{"formula": "ScFe2Si2", "sg": "Pbcm", "case": "(111) surface", "xc": "DFT-r2SCAN", "specific surface energy [J/m2]": 1.99}
{"formula": "Ag2Mg2Li(150) surface", "sg": "#63", "xc": "DFT-r2SCAN", "specific surface energy [J/m2]": 0.93}